Crystal	Space group	Case	Functional	Result
zinc-blende cadmium selenide	F-43m, #216	Gd substituting for Cd, 1/16 substitution	GGA-PBEsol	unit-cell parameter a 6.125 Å; ⟨dNN⟩ (dopant site, 4-fold coordination) 2.769 Å; relative change in mean atomic volume 2.175 %
benitoite-type BaSi4O9	-	Ti substituting for Si (4-fold site), 1/8 substitution	HSE	unit-cell parameter a 6.505 Å; c 9.478 Å; ⟨dNN⟩ (dopant site, 4-fold coordination) 1.801 Å; relative change in mean atomic volume 2.952 %